Simulation summary

Pnma IrGe(011) on Fm-3m Cu(100), fit 4; r2SCAN+rVV10; work of separation: 2.68 J/m²; shortest distance across: 2.25 Å; contact potential: 0.0895 eV
Cu3ScO6 (space group Cmmm, #65); a search for other structures (r2SCAN, from learned potentials' guesses); height above the crystal of the lowest other structure that a search finds: -21 meV per atom
I-42d SiO2(110) on Pca21 HfO2(100); r2SCAN+rVV10 with HSE06 band edges; valence offset (film less substrate): -1.21 eV; conduction offset (film less substrate): 0.580 eV
rhombohedral SrSn2As2(0001) on a rock-salt InTe(111) substrate; r2SCAN+rVV10; work of separation: 0.832 J/m²; shortest distance across: 3.22 Å; contact potential: -0.153 eV
TiO2(110) (P42/mnm) with a tetragonal Tb2O2Te(101) overlayer; r2SCAN+rVV10 with HSE06 band edges (remark: 4f levels left out); valence offset (film less substrate): 3.02 eV; conduction offset (film less substrate): 1.41 eV
trigonal CaMg2N2(0001) with a hexagonal GaS(0001) overlayer; r2SCAN+rVV10 with HSE06 band edges; valence offset (film less substrate): -1.63 eV; conduction offset (film less substrate): -2.66 eV
A15 Nb3Au(111) on a zircon-type TbVO4(100) substrate; r2SCAN+rVV10; shortest distance across: 2.02 Å; interface dipole: -0.714 eV
HfB2 deposited on InAlP2(001); r2SCAN with HSE06 band edges (remark: this method failed a lab check: a barrier's change between two contacts on one III–V crystal; this method failed a lab check: a barrier's change between two nitrides or other such compounds on Si or Ge); electron barrier: 0.792 eV; hole barrier: 1.44 eV
GaSb/In0.9375Al0.0625As0.6875Sb0.3125 heterojunction grown on In0.75Al0.25As(001); HSE06 with spin–orbit coupling; hole barrier from the first layer into the second: 0.299 eV; calculated first layer's gap: 0.687 eV
I41/amd In2S3(001) on R-3c LaAlO3(01-12); r2SCAN+rVV10; shortest distance across: 2.04 Å
fcc Co(111) on a bcc Mo(111) substrate; r2SCAN+rVV10; work of separation: 4.14 J/m²; shortest distance across: 2.42 Å; contact potential: 0.990 eV
α-Pt2Si(112) on a cubic GaAs(110) substrate; r2SCAN+rVV10 (remark: this method failed a lab check: work of separation); work of separation: 1.71 J/m²
zinc-blende ZnSe (space group F-43m); HSE; complexity factor of the electrons in HSE06: 0.9; electron mass in HSE06, in the lightest direction: 0.14 mₑ; electron mass in HSE06, in the heaviest direction: 0.14 mₑ; assured complexity factor of the electrons in HSE06: 0.9; assured density-of-states mass of the electrons in HSE06: 0.14 mₑ; least vertical distance from the electrons' band to the next, near its edge, in HSE06, up to 5 eV: 4.36 eV
rhombohedral ZnGeO3(0001) with a trigonal BaMg2P2(0001) overlayer; r2SCAN+rVV10 with HSE06 band edges; valence offset (film less substrate): 3.38 eV; conduction offset (film less substrate): 0.678 eV
rhombohedral NaHoS2(0001) with a TiO2(110) (P42/mnm) overlayer; r2SCAN+rVV10 with HSE06 band edges (remark: 4f levels left out); valence offset (film less substrate): -2.67 eV; conduction offset (film less substrate): -2.41 eV
I-42d AgInS2(101) on R-3m CuRhO2(01-12); r2SCAN+rVV10; work of separation: 1.03 J/m²; shortest distance across: 2.19 Å; interface dipole: 0.740 eV
fcc Au(111) on a hexagonal Pt2B(0001) substrate, lattice match 2; r2SCAN+rVV10; work of separation: 3.10 J/m²; shortest distance across: 2.65 Å; contact potential: -0.182 eV
1L-YOBr/1L-ZrNBr; r2SCAN+rVV10; binding energy: 11.8 meV/Å²; spacing: 3.52 Å; interface dipole: 0.0284 eV
paraelectric BaAl2O4(10-10) with a hexagonal AlN(10-10) overlayer, lattice match 2; r2SCAN+rVV10 with HSE06 band edges; valence offset (film less substrate): 2.40 eV; conduction offset (film less substrate): 2.41 eV
Mg0.0625Cd0.0625Zn0.875O/ZnO heterojunction grown on ZnO(0001); HSE06 with spin–orbit coupling (remark: this method failed a lab check: barrier for holes); hole barrier from the first layer into the second: -0.0206 eV
Pnma CoB(210) on Cmc21 Bi2GeO5(100); r2SCAN+rVV10 with HSE06 band edges (remark: this method failed a lab check: a barrier's change between two metals on one substrate); electron barrier: 0.917 eV; hole barrier: 2.61 eV
bcc V(110) on a fluorite CaF2(111) substrate; r2SCAN+rVV10; shortest distance across: 2.10 Å; interface dipole: 1.79 eV
monoclinic Pt3Si(10-1) on a cubic MgAu(110) substrate; r2SCAN+rVV10; work of separation: 2.67 J/m²; shortest distance across: 2.35 Å; contact potential: 1.10 eV
cubic Si(110) with a layered antiperovskite Na4OI2(001) overlayer, lattice match 2; r2SCAN+rVV10 with HSE06 band edges; valence offset (film less substrate): -0.578 eV; conduction offset (film less substrate): 2.03 eV
cubic PtSn2(111) on a hexagonal Cd(0001) substrate; r2SCAN+rVV10; work of separation: 0.964 J/m²; shortest distance across: 2.87 Å; contact potential: 0.515 eV
V5C2 (space group C2/c, #15); the RPA on formation and cohesion (on r2SCAN's orbitals); formation energy by the RPA: -0.41 eV per atom
P-4m2 HgCdTe2(100) [zincblende (110)] on Pm-3m SrTiO3(110); r2SCAN+rVV10 with HSE06 band edges; valence offset (film less substrate): 2.41 eV; conduction offset (film less substrate): -0.495 eV
orthorhombic CsO(011) on a trigonal Nd2O2S(0001) substrate, lattice match 2; r2SCAN+rVV10; work of separation: 0.225 J/m²; shortest distance across: 3.34 Å; interface dipole: -0.504 eV
C2221 Y3TaO7(010) on Pbca HfO2(010); r2SCAN+rVV10; work of separation: 1.80 J/m²; shortest distance across: 1.99 Å; interface dipole: 0.267 eV
Ti3W deposited on HfO2; r²SCAN (remark: a learned potential made the glass; this method failed a lab check: effective work function on HfO₂); effective work function: 3.59 eV
1L-SnO/1L-InSe; HSE06 with r2SCAN's spin-orbit shift; calculated lower sheet's gap: 2.39 eV; calculated upper sheet's gap: 3.96 eV
TiO2(100) (P42/mnm) with a X1-La2SiO5(010) overlayer; r2SCAN+rVV10 with HSE06 band edges; valence offset (film less substrate): 0.369 eV; conduction offset (film less substrate): 3.24 eV